Compound  Functional  Remark  log10 of an upper bound on the high-pressure rate constant in s⁻¹ at 200 °C  log10 of an upper bound on the high-pressure rate constant in s⁻¹ at 300 °C  log10 of an upper bound on the high-pressure rate constant in s⁻¹ at 400 °C
the gas-phase reaction VBr2 → VBr + Br  a collision-limit estimate on ωB97M(2)//PBE0-D3(BJ)  not checked against measurements  -28.2  -20.3  -14.8